Simulation summary

Ag1 In1 Mg2 S4 (I-42m, no. 121), Bi on the S site, 5% Bi doping
functional: PBEsol
net spin magnetisation per cell: 1 μB
maximum site-projected spin moment: 0.270 μB